Computed values

Crystal & Symmetry & Method & Magnetic moment per atom [μB/atom] \\
\hline
full-Heusler MnRh2Sb & Fm-3m & TM & 1.2 \\